{"compound": "a-ZrO2/a-Al2O3 interface with a nearby oxygen vacancy", "system": "0.1 angstroms inside the Al2O3 (amorphous) from interface 1", "method": "r²SCAN", "remark": "one site in one model; shallow levels aren't counted; includes a wider rearrangement of the stack; a lower structure may be missing", "equilibrium trap charge state with EF at Ev of a-ZrO2 [e]": 2, "q(EF = E_CBM), a-ZrO2 [e]": 0.00}